| compound | case | method | remark | result |
|---|---|---|---|---|
| rearranged form of amorphous SiO2 with F | one impact of a neutral 15 eV Ar atom, incident along the normal, aimed at a point 0.1 Å from the highest atom, which is F, on a line that passes 0.10 Å from F 0.8 Å above the top and 1.02 Å from Si 0.4 Å below the top, slab at 0 K, at the moment of the greatest force on the projectile | r2SCAN molecular dynamics | the total energy wasn't well conserved; one trajectory, not a mean; a learned potential made the glass | kinetic energy E_kin of the bombarding particle 5.92 eV |
| Cl-passivated 2×1 Si(100) surface with each dimer atom capped by a single Cl | one impact of a neutral 25 eV Xe atom, θi = 0°, b = 1.91 Å from Si at −1.2 Å and 0.14 Å from Si at −2.5 Å relative to the top, T_slab = 0 K, depth positive below the host's top atom and negative above | r2SCAN molecular dynamics | one trajectory, not a mean | E_kin of the projectile at 67.8 fs 20.91 eV; E_kin of the projectile at 79.7 fs 19.34 eV; E_kin of the projectile at 95.3 fs 12.72 eV; E_kin of the projectile at 134.3 fs 4.03 eV; E_kin of the projectile at 282.7 fs 0.06 eV; E_kin of the projectile at 408.7 fs 0.12 eV |